Computed values

a 6-layer stack of MoS2 in AbA BcB AbA CaC AbA BcB stacking, sites lettered from the bottom, anions in capitals | rev-vdW-DF2 (remark: not checked against measurements) | valence band maximum relative to the vacuum above: -5.568 eV | conduction band minimum relative to the vacuum above: -4.660 eV